First-principles data

cobalt disilicide (Fm$\bar{3}$m), fluorite structure, (110)[1$\bar{1}$0] shear, other stress components relaxed by r2SCAN meta-GGA (remark: past the first instability in r2SCAN) => effective elastic constant of the slowest sound wave at shear strain γ = 21% -2.0 GPa, effective elastic constant of the slowest sound wave at shear strain γ = 31.5% -40.3 GPa, effective elastic constant of the slowest sound wave at shear strain γ = 49% -8.6 GPa
scandium nitride (Fm$\bar{3}$m), pure shear stress on the (110) plane in the [1$\bar{1}$0] direction by r2SCAN meta-GGA (remark: past the first instability in r2SCAN) => effective elastic constant of the slowest sound wave at shear strain γ = 7% 120.3 GPa, effective elastic constant of the slowest sound wave at shear strain γ = 14% 79.7 GPa, effective elastic constant of the slowest sound wave at shear strain γ = 24.5% 14.9 GPa
CuPd (Pm$\bar{3}$m), pure shear stress on the (110) plane in the [1$\bar{1}$1] direction by r2SCAN meta-GGA (remark: past the first instability in r2SCAN) => effective elastic constant of the slowest sound wave at shear strain γ = 7% 7.1 GPa, effective elastic constant of the slowest sound wave at shear strain γ = 8.8% 5.8 GPa
zinc oxide (P6$_3$mc), WZ, isotropic in-plane tensile strain in (10$\bar{1}$0), out-of-plane σ$_{zz}$ = 0 by r2SCAN meta-GGA => minimum acoustic tensor eigenvalue ρv² under 8% biaxial strain 22.5 GPa, minimum acoustic tensor eigenvalue ρv² under 12% biaxial strain 17.0 GPa
Cu$_3$Sn (Pmmn), D0a, b < c < a, uniaxial tension along [001], other stresses relaxed by r2SCAN meta-GGA => minimum eigenvalue of the acoustic tensor at 15% tensile strain 14.5 GPa
vanadium trialuminide (I4/mmm), D0₂₂, [001] uniaxial-stress tension (transverse and shear stresses zero) by r2SCAN meta-GGA (remark: run without spin, though a magnetic state lies lower at the highest stress) => minimum eigenvalue of the acoustic tensor at 12.5% tensile strain 29.2 GPa, minimum eigenvalue of the acoustic tensor at 15% tensile strain 18.2 GPa
ruthenium monosilicide (Pm$\bar{3}$m), compressive loading in the [110] direction, uniaxial stress state by r2SCAN meta-GGA (remark: run without spin, though a magnetic state lies lower at the highest stress) => minimum Christoffel stiffness over all directions and polarizations (8% strain in compression) 80.8 GPa
CaO (Fm-3m), in tension along [111], other stresses relaxed by r2SCAN meta-GGA => minimum eigenvalue of the acoustic tensor at 15% tensile strain 15.9 GPa, minimum eigenvalue of the acoustic tensor at 17.5% tensile strain 5.3 GPa
hafnium nitride (Fm$\bar{3}$m), under uniaxial tension along [111], all other stress components relaxed by r2SCAN meta-GGA (remark: past the first instability in r2SCAN) => minimum eigenvalue of the acoustic tensor at 20% tensile strain 14.5 GPa, minimum eigenvalue of the acoustic tensor at 22.5% tensile strain -11.5 GPa, minimum eigenvalue of the acoustic tensor at 25% tensile strain -37.1 GPa, minimum eigenvalue of the acoustic tensor at 37.5% tensile strain -143.9 GPa
iridium oxide (P4$_2$/mnm), rutile-type structure, shear on (001) along [010], other stresses relaxed by r2SCAN meta-GGA (remark: run without spin, though a magnetic state lies lower at the highest stress) => effective elastic constant of the slowest sound wave at shear strain γ = 35% 6.7 GPa